At the PBEsol level, LaLuNb2O8 in Cm, no. 8 ((001) biaxial strain, ε = -1%) shows an εs of 40.9.